First-principles data

- BeRbPS4 in I-4: r2SCAN+rVV10 theoretical bandgap 3.14 eV
- Cs2Hg6S7 (cesium mercury sulfide) in P4_2nm: DD-r2SCANH with spin-orbit coupling theoretical bandgap 1.80 eV [expt.: band gap 1.63 eV (single crystal, direct, undoped)]